First-principles data

| Compound | Symmetry | Functional | Remark | Result | experimental value |
|---|---|---|---|---|---|
| CaSn | Cmcm, orthorhombic | DFT-LDA | doubtful | mean Fermi speed 3.941 10⁵ m/s | - |
| ZrN | P63/mmc | DFT (PBE) | doubtful | mean Fermi speed 4.706 10⁵ m/s | - |
| TiS2 | P-3m1 | DFT-LDA | - | mean Fermi speed 3.562 10⁵ m/s | - |
| AlInCO | P3m1, trigonal | PW91 | doubtful | mean Fermi speed 3.928 10⁵ m/s | - |
| AuCu3-type ScIn3 | - | DFT-LDA | doubtful | mean Fermi speed 6.020 10⁵ m/s | - |
| 3C-Ag | - | rSCAN | - | mean Fermi speed 15.04 10⁵ m/s | - |
| FeCoNi | Imm2, orthorhombic | DFT-LDA | - | mean Fermi speed 2.424 10⁵ m/s; largest atomic spin magnetic moment 2.350 Bohr magnetons | - |
| L11 NiCu | R-3m | optB86b-vdW | - | mean Fermi speed 3.615 10⁵ m/s | - |
| InBi | P4/nmm, tetragonal | DFT-LDA | - | mean Fermi speed 6.266 10⁵ m/s | - |
| Cu3Au-type VPt3 | - | DFT (PBEsol) | doubtful | mean Fermi speed 2.380 10⁵ m/s | - |
| CsCl-type IrAl | - | r2SCAN meta-GGA | - | mean Fermi speed 4.224 10⁵ m/s | - |
| ZrCl | R-3m, rhombohedral | PBE+D3(BJ) | - | mean Fermi speed 2.336 10⁵ m/s | - |
| ordered Ta0.5Nb0.5Tc | Fm-3m, cubic | DFT (PBE) | - | mean Fermi speed 5.111 10⁵ m/s | - |
| Heusler FeCo2In | - | DFT (PBEsol) | - | mean Fermi speed 5.653 10⁵ m/s; largest atomic spin magnetic moment 2.793 Bohr magnetons | - |
| NiCu2 | Immm, orthorhombic | r2SCAN meta-GGA | - | mean Fermi speed 5.083 10⁵ m/s | - |
| B2 CoAl | Pm-3m | r2SCAN meta-GGA | doubtful | mean Fermi speed 2.945 10⁵ m/s | - |
| MgPb | Pmma, orthorhombic | DFT (PBE) | - | mean Fermi speed 11.00 10⁵ m/s | - |
| beta-ZrSi | Cmcm, orthorhombic | DFT (PBEsol) | doubtful | mean Fermi speed 4.874 10⁵ m/s | - |
| CuSnO2 | P4mm, tetragonal | rev-vdW-DF2 | - | mean Fermi speed 3.659 10⁵ m/s | - |
| LiPt | P-6m2, hexagonal | DFT (PBE) | - | mean Fermi speed 8.672 10⁵ m/s | - |
| PdAu | P4/nmm, tetragonal | DFT (PBE) | - | mean Fermi speed 3.887 10⁵ m/s | - |
| ordered BaGe0.5Si0.5 | Amm2, orthorhombic | WC | doubtful | mean Fermi speed 2.964 10⁵ m/s | - |
| PtCoGeSi | P4mm, tetragonal | vdW-DF-C09 | - | mean Fermi speed 3.353 10⁵ m/s | - |
| TiS | P-6m2 | DFT (PBEsol) | - | mean Fermi speed 2.226 10⁵ m/s | - |
| LaCo2Ge | R-3m, rhombohedral | vdW-DF | - | mean Fermi speed 2.906 10⁵ m/s | - |
| CoPdGeSi | P4mm, tetragonal | DFT-LDA | - | mean Fermi speed 3.569 10⁵ m/s | - |
| bcc Au | - | PW91+SOC | - | mean Fermi speed 13.63 10⁵ m/s | - |
| CoNiGeSi | P4mm | DFT-LDA | - | mean Fermi speed 3.526 10⁵ m/s; C11 213.9 GPa; C12 217.0 GPa; C13 138.2 GPa; C33 401.1 GPa; C44 115.4 GPa | - |
| VCoCu | I4mm, tetragonal | DFT (PBE) | - | mean Fermi speed 1.227 10⁵ m/s; largest atomic spin magnetic moment 0.708 Bohr magnetons | - |
| PbSn | Pmma | DFT (PBE) | doubtful | mean Fermi speed 6.075 10⁵ m/s | - |
| NiAg | Pm-3m | DFT (PBEsol) | - | mean Fermi speed 2.320 10⁵ m/s; largest atomic spin magnetic moment 0.181 Bohr magnetons | - |
| CoFe | R-3m | DFT (PBEsol) | - | mean Fermi speed 2.907 10⁵ m/s; largest atomic spin magnetic moment 2.442 Bohr magnetons | CoFe (ordered CsCl type, Pm-3m): ordered moment 3.05 μB (for Fe, approximate) |